{"formula": "La12PdAuIn4", "sg": "P-62m", "case": "under biaxial strain of -1.5% in the (0001) plane", "xc": "HSE06", "calculated energy gap [eV]": 0.00}
{"formula": "C9H4IN3S2", "sg": "P2_1/c", "xc": "LDA", "calculated energy gap [eV]": 1.57}